First-principles data

Q: What does DLPNO-CCSD(T)/CBS//B3LYP-D4 plus ωB97M-V/SMD solvation give for the cleavage of the In–As bond by aqueous OH⁻ in the In(OH)2(H2O)-AsH2 cluster model of InAs (1 explicit waters beyond the reactants, c(etchant) = 1 mol/L, hydrolysis) (remark: this method missed its lab check; the change with temperature is unreliable; the metal has fewer neighbors than in many solids, so may react far more easily than its film; the metal may hold too few waters; with so few waters the barrier may be far off; ωB97M-V's barriers on metals are below measured ones)?
A: The log10 of the per-bond transition state theory rate in s⁻¹ at 80 °C in 1 M etchant is -2.9.

Q: What does rev-vdW-DF2 give for an ordered monolayer of the phosphonic acid C7H9O3P (R-PO(OH)2 → RPO3H* + ½ H2, R = benzyl) on bare Co(0001) (3.81 molecules per nm², 2 per cell) (remark: not checked against measurements; uncertain by about 0.2 μB)?
A: The change in spin moment of the ferromagnetic slab upon adsorption is -0.1 μB per molecule.

Q: What does HSE06 give for the (Ge(Zr)–La(Zr)) defect complex in monoclinic ZrO2 (P21/c) (charge 0, spin 1/2, about C1 symmetry, nucleus: Zr with 7 O at 2.06 to 2.21 Å, 2.18 Å from the atom with the most spin) (remark: a lower, rearranged state exists)?
A: The ⁹¹Zr quadrupole coupling constant C_Q is -25.7 MHz, the asymmetry parameter of the electric-field-gradient (EFG) tensor is 0.73, the spin-up minus spin-down electron count in the atom's Voronoi cell is -0.007 electrons, the s-orbital spin population in the atom's PAW sphere is -0.001 electrons, the integrated p spin density inside the atomic PAW sphere is -0.001 electrons and the d-projected spin magnetization within the atom's PAW sphere is -0.005 electrons.

Q: What does RPBE-D3//r2SCAN+rVV10 give for NH2 adsorbed on hydroxylated α-Al2O3(0001), with 5.1 terminal OH and 5.1 bridging OH per nm² (non-dissociative adsorption, θ = 0.73 nm⁻²) (remark: not checked against measurements; at best metastable, as a reacted form is lower in r2SCAN+rVV10; a bond of the surface opens)?
A: The adsorption energy (negative if bound) is -0.90 eV.

Task: estimate the r2SCAN+rVV10 result for a top Zr atom (originally bonded to 6 F; already out on the surface, 6.4 Å from its lattice site) carrying 1 hfac (the surface has 1 F fewer) on fluorinated (-111)-oriented slab of monoclinic ZrO2 with 18.0 × 10¹⁴ fluorine atoms per cm² (for a reconstructed variant of the surface, lateral cell area 1.33 nm²) (remark: the surface has many rebuilt forms, and lower ones may exist; the surface is metastable, as it has a lower form).
Answer: Bader partial charge on the zirconium atom 2.83 e, overall QTAIM (Bader) charge of the ligands -0.62 e, outward shift of the Zr atom -0.42 Å, shortest Zr–surface bond length 2.14 Å and no. of Zr-surface bonds left 4

Task: estimate the PW6B95-D3(BJ)//ωB97X-D3(BJ) result for the bimolecular gas-phase exchange TiBr4 + In(CH3)3 → Ti(CH3)Br3 + In(CH3)2Br (remark: not checked against measurements).
Answer: reaction enthalpy ΔH_r (298 K) -20.0 kJ/mol

Task: estimate the ωB97M-V/SMD//B3LYP-D4 result for the first transition state in the aqueous cleavage of the Si-O bond of Si(OSiH3)2(OH)-OH (a cluster model of SiO2) by HF with H3PO4 (3 further explicit waters, etchant at 1 mol/L, its parts already together, associative path; at this point: Si-F forms and H transfer).
Answer: Wiberg bond order between the central Si and the leaving O 0.72, net atomic charge of the silicon centre from intrinsic atomic orbitals 1.90 e, leaving O atom charge (IAO) -0.87 e and Wiberg bond index of the forming Si–F bond 0.21

Q: What does HSE06-D3(BJ)//r2SCAN+rVV10 give for the etch step (*N)2SiF2 + HBr(g) → (*N)SiBrF2 + *NH (HBr breaking the Si-N back bond; once the site has reacted with 1 HF; the site also has a dative bond to *NH2) on β-Si3N4 (0001) slab with 6.0 surface NH2 and 6.0 surface NH per square nanometer (surface area of 1.50 nm² per cell) (remark: not checked against measurements; a proton is already shared or passed in the adsorbed state)?
A: The binding energy of the reactant on the surface before reaction (negative if bound) is -1.42 eV.

Task: estimate the HSE06 result for B on Mg's site next to Li on Mg's site in MgO (Fm-3m) (charge -1, spin 1/2, about Cs symmetry, nucleus: B with 3 O at 1.51 to 1.58 Å, 1 Li at 2.50 Å and 2 Mg at 2.51 Å, part of the defect and with the most spin) (remark: in a test radical the isotropic part was over 25% off the all-electron value).
Answer: smallest-magnitude principal value of the ¹¹B hyperfine tensor 591 MHz, ¹¹B principal hyperfine component A_2 (intermediate in magnitude) 592 MHz, largest-magnitude principal value of A(¹¹B) 705 MHz and core polarisation term of the ¹¹B isotropic HFCC -35.6 MHz

Task: estimate the harmonic transition-state theory on RPBE//rev-vdW-DF2 result for the surface reaction *HCl → *Cl + *H on the Rh(211) surface already carrying 5.6 chlorine atoms per nm² (in-plane cell area 1.07 nm²) (remark: any barrier to entering the layer is left out).
Answer: log10(reaction probability per collision from the gas) at 300 °C, site blocking by the layer ignored -4.9

Q: What does PW6B95-D3(BJ)//ωB97X-D3(BJ) give for the gas-phase reaction SiHI(CH3)2 + HI → SiHI2CH3 + CH4 (remark: the same calculation in ωB97M-V missed its lab check on activation energies)?
A: The activation enthalpy ΔH‡ at 298 K for the singlet pathway from isolated reactants is 144.5 kJ/mol.

Q: What does r2SCAN give for the 11 O atoms (those within 4 Å of the defect) at an O vacancy (charge 0; the missing O was bonded to 1 In and 2 Ga; nearest metals Ga at 1.6 Å, Ga at 1.8 Å, In at 2.5 Å, Ga at 3.0 Å and Zn at 3.2 Å) in amorphous InGaZnO_x (In/Ga/Zn molar ratio 1/3/2) (remark: not checked against measurements; a learned potential made the glass)?
A: The average initial-state O 1s BE shift vs. the same atoms in the defect-free cell is 0.14 eV.

Task: estimate the PBE0-D3(BJ)//ωB97X-D3(BJ) result for the gas-phase reaction SiHF(CH3)2 + HF → SiHF2CH3 + CH4 (remark: the same calculation in ωB97M-V missed its lab check on activation energies).
Answer: activation enthalpy ΔH‡ at 298 K for the singlet pathway from isolated reactants 114.0 kJ/mol

Q: What does r2SCAN with half a core hole give for an O atom (neighbours Ga at 1.91 Å (which has 4 O), Ga at 1.98 Å (4 O), Zn at 2.03 Å (4 O), In at 2.29 Å (5 O); 3.05 Å from the defect) at an O vacancy (charge +2; the missing O was bonded to 2 In and 2 Zn; nearest metals Zn at 2.2 Å, Zn at 2.2 Å, Ga at 2.7 Å, In at 2.8 Å and In at 2.9 Å) in amorphous InGaZnO_x (In/Ga/Zn molar ratio 1/1/4) (1 eV smearing, energy calibration from the experimental ZnO peak position) (remark: such values missed their lab check; a learned potential made the glass)?
A: The O K-edge absorption onset at a cross section of 0.25 Mb is 532.32 eV, the absorption-weighted mean photon energy ⟨E⟩ at the O K edge from 528 to 548 eV is 538.94 eV, the 1st peak energy in O K-XANES (of 3 peaks) is 535.8 eV, the energy of the 2nd of 3 maxima in the oxygen K-edge X-ray absorption spectrum is 539.0 eV and the energy of the 3rd of 3 peaks in the O K-edge XAS spectrum is 540.8 eV.

Task: estimate the ωB97X-D3(BJ) result for the transition state of the gas-phase oxidative addition Cu(acac) + NH3 → CuH(acac)(NH2) (triplet path; acac: acetylacetonate).
Answer: r(N–H) for the bond being broken 1.38 Å, Mayer bond order (MBO) of the N–H bond being broken 0.18, r_Cu–N (forming bond) 1.93 Å, Mayer bond order of the developing copper–nitrogen bond 0.52, r_Cu–H (forming bond) 1.97 Å and Mayer bond order of the developing copper–hydrogen bond 0.65

Task: estimate the r2SCAN+rVV10 result for one adsorbed Sn atom on an Ir(100) substrate.
Answer: shortest interatomic distance to Ir at the equilibrium adsorption site (lowest in energy) 2.74 Å, height above the topmost atom of the clean surface at the most stable adsorption site 1.96 Å, QTAIM (Bader) charge at the minimum-energy site 0.65 e and absolute Hirshfeld spin moment of the adatom at its most stable site 0.00 Bohr magnetons

Task: estimate the r2SCAN+rVV10//rev-vdW-DF2 result for CH2CC on Si/Ti-terminated Ti5Si3(0001) (remark: the same calculation in rev-vdW-DF2 missed its lab check; run without spin, with rev-vdW-DF2's change with spin added; the program warned about an electronic state).
Answer: energy of formation from CH4(g) and H2(g) 2.87 eV

Q: What does LAK on r2SCAN geometries give for an O atom (bonded to 1 In and 2 Ga; 2.29 Å from the defect) at an O vacancy holding one H (charge -1; as H on metal; the missing O was bonded to 1 In, 1 Ga and 2 Zn; nearest metals In at 1.6 Å, Ga at 1.6 Å, Zn at 2.5 Å, Ga at 2.9 Å and Zn at 2.9 Å) in amorphous InGaZnO_x (In/Ga/Zn molar ratio 1/1/2) (remark: such values missed their lab check; a learned potential made the glass; metals trap two of the electrons, and in HSE06 such forms are almost never as stable as charge +1)?
A: The C_Q(¹⁷O) is 4.96 MHz.

Task: estimate the LDA result for antipolar orthorhombic (Pbca) ZrO2 with N on 1.56% of the anion sites and H on 1.56% of the anion sites (fully relaxed Zr32O62NH supercell) (remark: not checked against measurements).
Answer: ΔE relative to the polar Pca2_1 phase -11.9 meV per formula unit

Q: What does RPBE on r2SCAN+rVV10 geometries give for (001)-oriented polar orthorhombic Hf0.5Zr0.5O2 (space group Pca2_1) between short-circuited carbon-terminated TaC(111) electrodes (8 cation planes thick, ordered alloy, rock-salt TaC strained to fit the film, single domain, polarization counted from cubic fluorite) (remark: not checked against measurements; an electrode reconstructed; an interface reacted)?
A: The internal electric field along the film normal (positive along the polarization) is 3.2 MV/cm.

Q: What does r2SCAN+rVV10 give for the band of the Ru-C stretch of C bonded to O and Ru (one mode per cell) at the reacting site after the step W(CO)6 → W(CO)5* + CO* on pristine Ru(0001) (in-plane cell area of 1.0 nm²) (remark: not checked against measurements; the product may have lower forms)?
A: The infrared intensity per cell for polarization perpendicular to the surface is 0.3 km/mol.

Q: What does r2SCAN give for O2 Ru1 (P42/mnm) (rutile-type structure, uniaxial tension along [100], other stresses relaxed) (remark: run without spin, though a magnetic state lies lower at the highest stress)?
A: The volume strain ε_V in tension at ε = 15% is 1.1 %.

Task: estimate the r2SCAN molecular dynamics result for one impact of a neutral 25 eV Xe atom on bare monoclinic HfO2(-111) slab (normal incidence, aimed 0.1 Å from the highest Hf atom, on a line passing 1.69 Å from O at the top and 0.10 Å from Hf 0.9 Å below the top, slab at 0 K) (remark: one trajectory, not a mean).
Answer: largest depth attained by Xe along the inward normal from the uppermost host atom (negative above it) -0.78 Å, projectile–Hf distance of closest approach 1.89 Å and projectile–O distance of closest approach 2.21 Å

Task: estimate the HSE06 result for Zn on Hf's site near the interface of amorphous HfO2 on amorphous In3GaZn2O8 (2.5 Å into the amorphous HfO2 from interface 2, at a site bonded to 7 O) (remark: one site in one model).
Answer: M_tot (spin) for charge state 0 0.00 Bohr magnetons, d_min of the Zn atom (bond to O, q = 0) 1.952 Å and IAO charge of the Zn atom, charge state 0 1.52 e

Task: estimate the HSE06-D3(BJ)//r2SCAN+rVV10 result for the etch step *AlCl + HCl(g) → *AlCl-Cl + H (on 1 N), where Cl is shared with Al (HCl splitting its H-Cl bond; once the site has reacted with 1 HCl) on clean AlN(10-10) surface (simulation cell of 0.93 nm²) (remark: the molecule first splits at other atoms; the saddle covers only a later part of the step).
Answer: computed transition-state bandgap of the thin slab with surface states 3.47 eV

Task: estimate the r2SCAN result for an O atom (bonded to 1 In and 2 Ga; 2.92 Å from the defect) at an O vacancy holding one H (charge +1; as H on metal; the missing O was bonded to 1 In, 1 Ga and 1 Zn; nearest metals Ga at 1.9 Å, In at 2.2 Å, Zn at 2.2 Å, Ga at 3.4 Å and Ga at 3.6 Å) in amorphous In-Ga-Zn oxide (In:Ga:Zn = 1:4:1) (remark: such values missed their lab check; a learned potential made the glass).
Answer: C_Q(¹⁷O) 5.75 MHz and EFG tensor asymmetry 0.08

Task: estimate the binary-encounter-Bethe (BEB) theory on G0W0 levels//ωB97X-D3(BJ) result for gaseous Fe(CO)3(NH3) (name: amminetricarbonyliron) (remark: not checked against measurements).
Answer: electron collisional ionisation rate coefficient in a Maxwellian plasma with kT_e = 2 eV 9.4e-16 m³/s, electron collisional ionisation rate coefficient in a Maxwellian plasma with kT_e = 3 eV 4.9e-15 m³/s, electron collisional ionisation rate coefficient in a Maxwellian plasma with kT_e = 5 eV 2.4e-14 m³/s and electron collisional ionisation rate coefficient in a Maxwellian plasma with kT_e = 10 eV 1.1e-13 m³/s

Q: What does transition-state theory on ωB97M-V//r2SCAN+rVV10 give for the reaction O-H* + SiCl4 → O-SiCl3* + HCl (first ligand exchange) on Ge(100)-(2×1) with one OH and one H per dimer, all OH on the same side of the dimer row (A = 1.28 nm² per surface cell) (remark: r2SCAN+rVV10 missed its lab check on barriers)?
A: The decadic logarithm of the rate per available site in 1/s, from the gas phase over the barrier, at 1 Torr and 100 °C is 3.6, the decadic logarithm of the rate per available site in 1/s, from the gas phase over the barrier, at 1 Torr and 200 °C is 3.0, the decadic logarithm of the rate per available site in 1/s, from the gas phase over the barrier, at 1 Torr and 300 °C is 2.7, the decadic logarithm of the rate per available site in 1/s, from the gas phase over the barrier, at 1 Torr and 400 °C is 2.5, the log k (base 10, s⁻¹) referenced to the adsorbed state, T = 100 °C is 8.7 and the log k (base 10, s⁻¹) referenced to the adsorbed state, T = 200 °C is 9.7.

Task: estimate the HSE06 on r2SCAN geometries result for a Ga atom (bonded to 4 O; 2.89 Å from the defect) at an O vacancy with one H 2.3 Å away (charge -1; as H on metal; the missing O was bonded to 2 In and 1 Ga; the metals nearest to the vacant site are Ga at 1.4 Å, In at 1.8 Å, In at 2.2 Å, Ga at 3.3 Å and Zn at 3.5 Å) in amorphous InGaZnO4 quenched at 3 K/ps (remark: such values missed their lab check; a learned potential made the glass; metals trap two of the electrons, and in HSE06 such forms are almost never as stable as charge +1).
Answer: NQCC C_Q for Ga-71 12.5 MHz

Task: estimate the r2SCAN result for an O atom (bonded to 3 Ga; 2.33 Å from the defect) at an O vacancy holding one H (charge -1; as H on metal; the missing O was bonded to 4 Ga; nearest metals Ga at 1.4 Å, Ga at 1.8 Å, Ga at 2.3 Å, Ga at 2.5 Å and Ga at 3.3 Å) in amorphous oxide of In and Ga in the atomic ratio 1:5 (remark: not checked against measurements; a learned potential made the glass; it may ionize in a larger cell; metals trap two of the electrons, and in HSE06 such forms are almost never as stable as charge +1; without the cell's charged background, about 0.2 eV higher per unit of positive charge; with the core hole its sign may differ).
Answer: initial-state O 1s binding energy relative to the average for oxygen in the defect-free film -0.11 eV and ΔE_B(O 1s, initial state) with respect to the same site in the defect-free cell 0.03 eV

Task: estimate the harmonic transition-state theory on RPBE//rev-vdW-DF2 result for the reaction Sc(N(CH3)2)2* → Sc(CH3NCH2)(N(CH3)2)* + H* on Sc/Si-terminated ScSi(010) (axes c < a < b) (remark: the barrier may be too low, as DFT didn't follow the whole path).
Answer: log10 of the forward rate constant in s⁻¹ at 200 °C 7.6, log10 of the forward rate constant in s⁻¹ at 300 °C 8.6, log10 of the forward rate constant in s⁻¹ at 400 °C 9.2 and log10 of the reverse rate constant in s⁻¹ at 300 °C, per site at unit coverages 3.1

Task: estimate the harmonic transition-state theory on rev-vdW-DF2 result for the reaction Al(iPr-amd)(C2H5)2* → Al(C2H5)2* + iPr-amd* on Al/Cu-terminated θ-CuAl2(101) (iPr-amd: N,N'-diisopropylacetamidinate) (remark: this method missed its lab check on barriers).
Answer: log10 of the forward rate constant in s⁻¹ at 200 °C 11.7, log10 of the forward rate constant in s⁻¹ at 300 °C 12.0, log10 of the forward rate constant in s⁻¹ at 400 °C 12.1, log10 of the reverse rate constant in s⁻¹ at 300 °C, per site at unit coverages 9.0 and log10 of the reactive uptake coefficient per gas-surface collision at T = 300 °C -0.2